According to HSE06 on r2SCAN+rVV10 geometries, a free-standing (010) film of 2 cation layers cut from polar orthorhombic (Pca21) ZrO2 (polar axis c, with 2 H2O taken up on each face per 27 Å² cell) (remark: not checked against measurements; the bare film is only metastable; sensitive to the arrangement of H) has a ΔIP vs. bare film (bulk VBM reference, mean of both surfaces) of -0.15 eV.

According to r2SCAN+rVV10, an unsupported (101) nanosheet comprising 12 cationic layers of orthorhombic Pca21-HfO₂ (polarization along c, per 36 Å² cell: 3 H₂O on each side, 1 H⁺ removed from the positive side and added to the negative side) (remark: not checked against measurements; the bare film is only metastable; some molecules are loosely bound and turn easily; sensitive to the arrangement of H) has a ΔIP vs. bare film (bulk VBM reference, mean of both surfaces) of -0.36 eV.

According to r2SCAN+rVV10, an unsupported (010) nanosheet comprising 6 cationic layers of orthorhombic Pca21-Hf₀.₅Zr₀.₅O₂ (polar axis: c, ordering: alternate Hf and Zr planes, adsorbate loading per face: 1 HCl per 27 Å²) (remark: not checked against measurements; the bare film is only metastable; sensitive to the arrangement of H) has a ΔIP vs. bare film (bulk VBM reference, mean of both surfaces) of 0.55 eV.